crystal, theory, remark, result
"CuGaSe2, doped with 10^16.5 cm⁻³ Be, grown at 350 °C with anion share 1 and copper share 0.5", VASP (PBEsol), -, acceptor level E_A 0.0408 eV; log₁₀(compensating charge density/cm⁻³) 18.52; thermodynamic supersaturation -0.424 eV
"CdTe, doped with 10^20.5 cm⁻³ Cu, grown at 900 °C with anion share 1", HSE (33% exact exchange) with PBEsol spin-orbit shift, -, acceptor level E_A 0.100 eV
"crystal of Cu2O with nitrogen doping of 10^18 per cm³, thermally annealed at 400 °C following 1100 °C growth at anion share 1 under hydrogen at 10^−2 bar", HSE06 with PBEsol spin-orbit and vibrational shifts, "hydrogen from H2 or its compound with the anion, whichever gives it the lower chemical potential", acceptor level E_A 0.535 eV
"crystal of GaN with magnesium doping of 10^15.3 per cm³, thermally annealed at 950 °C following 950 °C growth at anion share 1 under hydrogen at 10^0 bar", HSE (33% exact exchange), "hydrogen from H2 or its compound with the anion, whichever gives it the lower chemical potential", acceptor level E_A 0.461 eV
"SnS:K ([K] = 10^18.9 cm⁻³, growth temperature 500 °C, anion share 1)", HSE (33% exact exchange), -, acceptor level E_A 0.00140 eV
Ge:Ga ([Ga] = 10^19.95 cm⁻³) grown at 650 °C, "HSE (25% exact exchange in Si, 33% in Ge)", -, acceptor level E_A 0.00983 eV
"crystal of ZnO with sodium doping of 10^16.5 per cm³, thermally annealed at 900 °C following 1100 °C growth at anion share 1 under hydrogen at 10^0 bar", HSE (33% exact exchange) with charged-cell correction, "hydrogen from H2 or its compound with the anion, whichever gives it the lower chemical potential", acceptor level E_A 0.508 eV
"crystal of GeO2 with aluminum doping of 10^17.5 per cm³, thermally annealed at 750 °C following 800 °C growth at anion share 1 under hydrogen at 10^0 bar", VASP (PBEsol with hybrid band edges), "hydrogen from H2 or its compound with the anion, whichever gives it the lower chemical potential", acceptor level E_A 0.313 eV